Task: estimate the HSE06-D3(BJ)//r2SCAN+rVV10 with a ωB97M-V cluster correction result for the etch step (*Ge)GeF3 + *Ge-F → *Ge + *Ge + GeF4(g) (GeF4 leaving, with a neighbour's F; once the site has reacted with 2 F2) on slab of Ge(110) whose top-layer atoms are each capped with one F (1.36 nm² slab model) (remark: not checked against measurements; may include the relief of strain in an etched pit; other bonds change too).
Answer: reaction energy (to the adsorbed products, before desorption) 0.86 eV

Q: What does optB88-vdW//rev-vdW-DF2 give for the surface reaction HCOOH_ads → CHOH_ads + O_ads on Ru(10-15) with 8.9 × 10¹⁴ cm⁻² of preadsorbed O (lateral cell area: 1.35 nm²) (remark: not checked against measurements; the layer rearranges into a higher form than its reference, and a lower one may exist; the search may have missed a lower arrangement of the layer)?
A: The reaction energy (each species adsorbed separately) is 0.84 eV.

Q: What does r2SCAN+rVV10 give for the reaction Al-O-H* + Zr(NMe2)4 → Al-O-Zr(NMe2)3* + HNMe2 (next cycle's ligand exchange; following O-H* + AlMe3 → O-AlMe2* + CH4 and then O-AlMe2* + H2O → O-AlMe(OH)* + CH4 and then O-AlMe(OH)* + H2O → O-Al(OH)2* + CH4; the grafted Al is bonded to one O and one OH of the surface) on OH-terminated α-cristobalite SiO2(101) with 4.9 OH nm⁻² as single silanols (lateral cell size 1.63 nm²) (remark: not checked against measurements; other bonds change too; the starting surface has a lower form)?
A: The reaction energy (from the separated reactants to the separated products) is -1.18 eV, the reaction energy (from the separated reactants to the adsorbed products, before desorption) is -3.01 eV and the desorption energy of the gaseous product is 1.83 eV.

Task: estimate the r2SCAN+rVV10//rev-vdW-DF2 result for the H-transfer step from adsorbed CH3C(CH2)2NH2 to the Pt(111) surface, CH3C(CH2)2NH2* → CH3C(CH)(CH2)NH2* + H* (remark: not checked against measurements).
Answer: reaction energy (each species adsorbed separately) 0.56 eV